First-principles data

copper(II) metavanadate (CuV2O6) (P-1, No. 2) | derived from Berry phases for the Born charges (r2SCAN+U) | largest principal Born charge of V 6.07 e